Simulation summary

Compound; System; Method; Remark; Lowest-energy charge state over the entire In0.5Ga0.5As bandgap [e]
C_As near the Al2O3/As-terminated In0.5Ga0.5As(001) interface; 3.8 Å into the In0.5Ga0.5As from interface 1, the upper As-terminated (001) face of In0.5Ga0.5As against Al2O3; TASK; "one site in one model; shallow levels aren't counted"; -1